DFT results

ordered Zr<sub>0.25</sub>Ti<sub>0.75</sub> (space group Pmmn); r2SCAN meta-GGA; plasma frequency ω<sub>p</sub>: 3.27 eV; root-mean-square Fermi velocity: 2.90 ×10⁵ m/s; ρ<sub>0λ</sub> product: 14.5 ×10⁻¹⁶ Ω m²; lowest free-carrier plasma energy: 3.22 eV; maximum plasma frequency: 3.32 eV; ρλ along the most favorable axis: 13.1 ×10⁻¹⁶ Ω m²
ordered Hf<sub>0.5</sub>Zr<sub>1.5</sub>Si (space group Fmm2); r2SCAN meta-GGA; plasma frequency ω<sub>p</sub>: 3.41 eV; root-mean-square Fermi velocity: 4.43 ×10⁵ m/s; ρ<sub>0λ</sub> product: 20.0 ×10⁻¹⁶ Ω m²; lowest free-carrier plasma energy: 2.76 eV; maximum plasma frequency: 4.42 eV; ρλ along the most favorable axis: 12.2 ×10⁻¹⁶ Ω m²
IrFe<sub>8</sub>Zr<sub>3</sub> (space group R3m); r2SCAN meta-GGA; plasma frequency ω<sub>p</sub>: 2.48 eV; root-mean-square Fermi velocity: 2.17 ×10⁵ m/s; ρ<sub>0λ</sub> product: 19.5 ×10⁻¹⁶ Ω m²; lowest free-carrier plasma energy: 1.89 eV; maximum plasma frequency: 2.73 eV; ρλ along the most favorable axis: 16.5 ×10⁻¹⁶ Ω m²
Pb<sub>4</sub>Tl<sub>3</sub> (space group I4/mmm); r2SCAN meta-GGA; plasma frequency ω<sub>p</sub>: 6.75 eV; root-mean-square Fermi velocity: 11.0 ×10⁵ m/s; ρ<sub>0λ</sub> product: 12.5 ×10⁻¹⁶ Ω m²; lowest free-carrier plasma energy: 5.96 eV; maximum plasma frequency: 7.11 eV; ρλ along the most favorable axis: 11.1 ×10⁻¹⁶ Ω m²
PdSr<sub>2</sub>Sb<sub>3</sub> (space group Pmm2); r2SCAN+rVV10; plasma frequency ω<sub>p</sub>: 2.93 eV; root-mean-square Fermi velocity: 5.59 ×10⁵ m/s; ρ<sub>0λ</sub> product: 33.4 ×10⁻¹⁶ Ω m²; lowest free-carrier plasma energy: 2.80 eV; maximum plasma frequency: 3.09 eV; ρλ along the most favorable axis: 30.5 ×10⁻¹⁶ Ω m²
PtMo<sub>4</sub>Ta<sub>5</sub> (space group P4/mmm); r2SCAN meta-GGA; plasma frequency ω<sub>p</sub>: 4.65 eV; root-mean-square Fermi velocity: 5.04 ×10⁵ m/s; ρ<sub>0λ</sub> product: 12.5 ×10⁻¹⁶ Ω m²; lowest free-carrier plasma energy: 4.06 eV; maximum plasma frequency: 4.92 eV; ρλ along the most favorable axis: 10.8 ×10⁻¹⁶ Ω m²
Ca2NiRhGa (space group Imm2); r2SCAN meta-GGA; plasma frequency ω<sub>p</sub>: 4.65 eV; root-mean-square Fermi velocity: 5.77 ×10⁵ m/s; ρ<sub>0λ</sub> product: 13.9 ×10⁻¹⁶ Ω m²; lowest free-carrier plasma energy: 3.60 eV; maximum plasma frequency: 5.90 eV; ρλ along the most favorable axis: 9.39 ×10⁻¹⁶ Ω m²
Fe<sub>2</sub>PSe<sub>3</sub> (space group Pm); r2SCAN meta-GGA; plasma frequency ω<sub>p</sub>: 1.12 eV; root-mean-square Fermi velocity: 3.12 ×10⁵ m/s; ρ<sub>0λ</sub> product: 132 ×10⁻¹⁶ Ω m²; lowest free-carrier plasma energy: 0.70 eV; maximum plasma frequency: 1.61 eV; ρλ along the most favorable axis: 73.1 ×10⁻¹⁶ Ω m²